First-principles data

rev-vdW-DF2 run on As1 B1 Ga1 N1 (P3m1, No. 156) finished: DOS near E_F (about ±0.2 eV) = 0.219 states/eV per atom
GGA-PBE run on Ga1 Ge2 Sb1 Te5 (P3m1, No. 156), (0001) biaxial strain, ε = +1.5% (remark: doubtful) finished: DOS near E_F (about ±0.2 eV) = 0.234 states/eV per atom